r2SCAN gives CuAl2-type dichromium boride a modulus of rigidity (G) of 204.7 GPa and a Young's modulus E of 504 GPa. r2SCAN predicts that TlBiO4 (space group Pmc2_1) has a modulus of rigidity (G) of 27 GPa and a Young's modulus E of 66 GPa.